Formula & Space group & System & Functional & Substitution energy E$_{sub}$ [eV] \\
\hline
trigonal Hf$_{2}$ZrTiN$_{4}$ & P3m1 & O$_\text{N}$ defect (next to 6 Hf), 1 of 16 replaced & PBEsol & -1.50 \\